DFT results

Calculations on InLaRb2O4 [P2/m] with DFT-PBEsol yield a mean atomic volume of 17.3 Å³/atom.
Calculations on a neutral Cu vacancy in Pt5Cu3 [R-3m] (32-atom cell, Cu-rich) with AM05 (remark: doubtful: it includes the strain energy of another functional's geometry) yield a defect formation energy of 1.49 eV.
Calculations on a sheet of kermesite (Sb2OS2) [P-1] (2 layers) with DFT-r2SCAN yield a CBM depth below vacuum of 3.59 eV.
With r2SCAN+rVV10, we obtain for the (001) surface of Y4RhNi [C2/c] (5.0 Å film) a workfunction of 2.96 eV.
With DFT-HSE06, we obtain for a selenium-for-chlorine substitution in KClF2 [R-3m] (1 in 8) (remark: doubtful: the run may have ended in a false, metastable or unconverged electronic or spin state) a computed widest DOS gap near the Fermi level E_F of 1.898 eV and a computed energy gap between occupied and unoccupied states of 0.890 eV.
With DFT (LDA), we obtain for a neutral rhodium vacancy defect in Rh3V [P63/mmc] (24-atom cell) an electronic density of states near the Fermi level (within about 0.4 eV) of 0.872 states/eV per atom.
Calculations on the (010) surface of CuMnBiSe3 [P21/m] (7.9 Å film) with DFT-HSE06 (remark: not the ground state) yield a magnetization M of 0.83 μB/atom.
Calculations on an iodine-for-bromine substitution (3-fold site) in Li2Cs3Br5 [Cm] (1 in 15) with DFT-HSE06 yield a computed widest DOS gap near the Fermi level E_F of 5.004 eV and a computed energy gap between occupied and unoccupied states of 5.004 eV.